DFT results

Q: What does PBEsol on HSE06 geometries give for the N–Sc complex (N_O–Sc_Hf) in monoclinic hafnia [P21/c, no. 14] (charge +1, spin 1/2, on the O site with 3 Hf at a mean 2.08 Å, about C1 symmetry, nucleus: Sc with 6 O at 2.05 to 2.26 Å and 1 N at 2.13 Å, part of the defect, 2.13 Å from the atom with the most spin) (remark: transition-metal guests' couplings missed their lab check)?
A: The Fermi contact hyperfine coupling of ⁴⁵Sc is -3.56 MHz and the anisotropic hyperfine constant b of ⁴⁵Sc (A∥ = a + 2b) is 1.61 MHz.